Calculated properties

Calculations on the (0001) surface of ilmenite-type NiMnO3 in R-3 (slab: large) with the study of adsorption in HSE06+D4 (starting from r2SCAN's structures) yield an E$_{ads}$ of OH (HSE06+D4) of 1.26 eV.
With an estimate of Ce³⁺'s light (r2SCAN+U ΔSCF and a learned potential's force constants), we obtain for MgCa$_{2}$Ba$_{2}$Si$_{2}$N$_{6}$ in C2/c, monoclinic an estimated Stokes shift of the Ce³⁺ emission of 0.43 eV and an estimated bandwidth of each component of the Ce³⁺ emission doublet at 300 K of 274 meV.
Calculations on the (221) surface of Nb3Ir in P4/mmm with r2SCAN meta-GGA yield a surface energy γ of 2.27 J m-2.
Calculations on the (110) surface of Ni2Cu2Zn3Sn in I-42d with r2SCAN meta-GGA yield a ΔE$_{ads}$ of undissociated H$_{2}$ at the r²SCAN level of -0.25 eV.